First-principles data

scalar-relativistic LDA predicts that the Be–Sb pair (neutral atoms, isolated) (ΔE = E_pair − ΣE_atom, lowest electronic state identified) (remark: not checked against measurements) has an interaction energy (0.9 Å apart) of 64.71 eV, an interaction energy (1 Å apart) of 42.40 eV, an interaction energy (1.1 Å apart) of 28.38 eV, an interaction energy (1.2 Å apart) of 19.11 eV, an interaction energy (1.3 Å apart) of 12.75 eV and an interaction energy (1.4 Å apart) of 8.295 eV.